Crystal & Space group & Case & Method & Remark & Result \\
\hline
LaCl$_3$ (bulk) & P63/m & etch reaction LaCl3(s) + 3 H2(g) → LaH3(g) + 3 HCl(g) & r2SCAN+rVV10 & - & overall reaction energy per removed atom 11.02 eV \\
V–Se pair (neutral atoms, isolated) & - & energetically most favorable electronic state identified & scalar-relativistic r2SCAN & - & ΔE from the lowest to the next-lowest electronic configuration found at R = 1.2 Å 0.28 eV; ΔE from the lowest to the next-lowest electronic configuration found at R = 1.3 Å 0.19 eV; ΔE from the lowest to the next-lowest electronic configuration found at R = 1.4 Å 0.55 eV; ΔE from the lowest to the next-lowest electronic configuration found at R = 1.5 Å 0.53 eV; ΔE from the lowest to the next-lowest electronic configuration found at R = 1.6 Å 0.28 eV; ΔE from the lowest to the next-lowest electronic configuration found at R = 1.8 Å 0.44 eV \\
interstitial H at the B20 CoSi(001)/N-terminated TiN(111) interface & - & lowest-energy interstitial position, area per solute 1.15 nm², commensurate at 6:15 surface cells, twist angle of 0°, in-plane strains of 1.5% and -2.4% in TiN & r2SCAN & not checked against measurements; an idealized interface, with no sites tried inside the TiN; may not be fully relaxed; the host has moments that may be an artifact; the interface was relaxed in a higher electronic state & interstitial segregation energy with respect to bulk CoSi (negative if segregation is exothermic) -0.85 eV \\
bare Ru(0001) & - & reaction Hf(OtBu)4 → Hf(OtBu)3* + OtBu* (Hf(OtBu)4 = tetrakis(tert-butoxo)hafnium) at a full inhibitor layer of acetic acid (bound by AcOH → C2H3O2* + ½ H2; 7.6 per nm²), less one molecule per cell,, 1.57 nm² cell, gas at 10 Pa & transition-state theory on r2SCAN+rVV10 & not checked against measurements; from a constrained structure, not a true saddle; the final products' energy is unknown; with estimated vibrations & log₁₀ of the net reaction rate per surface site (s⁻¹) at 150 °C, side reactions ignored -35.8; log₁₀ of the net reaction rate per surface site (s⁻¹) at 250 °C, side reactions ignored -30.0; log₁₀ of the net reaction rate per surface site (s⁻¹) at 350 °C, side reactions ignored -26.0 \\
Ca$_2$MgPt$_2$ & Immm, orthorhombic & - & r2SCAN with spin–orbit coupling + Boltzmann transport & the same calculation in r2SCAN missed its lab check & electrical resistivity due to phonon scattering at 673 K, current along a 21.5 uOhm cm; electrical resistivity due to phonon scattering at 673 K, current along b 27.9 uOhm cm; phonon-limited electrical resistivity along c at 673 K 32.5 uOhm cm; average electrical resistivity over crystal directions at 673 K, phonon scattering only 26.5 uOhm cm \\
methylated a-SiO$_2$ representing SiOCH, with surface densities of 2.8 nm⁻² for Si-CH$_3$ and 1.4 nm⁻² for OH & - & reaction C2H3O2* + H2 → AcOH + H* at a full inhibitor layer of acetic acid (bound by AcOH + OH* → C2H3O2* + H2O; 0.7 per nm²), slab cell with a surface area of 1.45 nm² & r2SCAN+rVV10 & one patch of a glass that a learned potential made; the slab may have a lower form & d$_{TS}$(H–O) of the bond formed in the reaction 1.17 Å; d$_{TS}$(H–Si) of the bond formed in the reaction 1.64 Å; transition-state distance of the cleaved H-H bond 1.05 Å; O–Si separation at the saddle point for the bond that breaks 1.80 Å; TS imaginary frequency (lower bound) 586 cm^-1; zero-point correction to the TS energy referenced to the separated reactants 0.16 eV \\
F–K pair (neutral atoms, isolated) & - & state: lowest found, energy reference: free atoms & scalar-relativistic r2SCAN & not checked against measurements & pair interaction energy at an interatomic distance of 1.5 Å 0.263 eV; pair interaction energy at an interatomic distance of 1.6 Å -1.837 eV; pair interaction energy at an interatomic distance of 1.8 Å -4.147 eV \\
interstitial C near the interface of SiO2 on 4H-SiC(1-100) & - & 0.1 Å into the amorphous SiO2 from interface 1, bonded to 1 C + 1 O + 1 Si at charge +2, bonded to 1 C + 3 Si at charge -2, Fermi level at the VBM of 4H-SiC, against graphite & HSE06 & one site in one model; includes a wider rearrangement of the stack; not checked against measurements & ΔH$_f$ (q = 0) 3.43 eV \\
gaseous SbHMe & - & name: hydrido(methyl)antimony & r2SCAN-D4//ωB97X-D3(BJ) & not checked against measurements & ionization energy without geometry relaxation 8.20 eV; IP_ad 8.17 eV; electron affinity at the fixed neutral geometry 0.93 eV; adiabatic electron affinity (EA_a) 1.00 eV; vertical detachment energy of the anion 0.98 eV \\
subsurface interstitial O under the Rh(111) surface & - & 1.8 O atoms/nm², most stable site 2.15 to 4.3 Å deep & RPBE on rescaled rev-vdW-DF2 geometries & the same calculation in rev-vdW-DF2 missed its lab check on pure metals & reaction energy for H$_2$O(g) → O(absorbed) + H$_2$(g) (negative if exothermic) 3.84 eV; relative energy vs. surface O 3.31 eV \\
second transition state in the aqueous cleavage of the Si-O bond of Si(OSiH3)(OH)2-OSiH3 (a cluster model of SiO2) by acid hydrolysis with H3O⁺ & - & 3 further explicit waters, etchant at 1 mol/L, associative path; at this point: H transfer & ωB97M-V/SMD//B3LYP-D4 & - & Wiberg bond index of the Si–O bond to the leaving group 0.47; IAO charge on the central Si atom 1.89 e; leaving O atom charge (IAO) -0.90 e \\
gaseous InCl(NH2) & - & name: amidochloroindium & CCSD(T)//ωB97X-D3(BJ) & not checked against measurements & ionization energy without geometry relaxation 8.44 eV; IP_ad 7.44 eV; electron affinity at the fixed neutral geometry 2.11 eV; adiabatic electron affinity (EA_a) 2.62 eV; vertical detachment energy of the anion 3.04 eV \\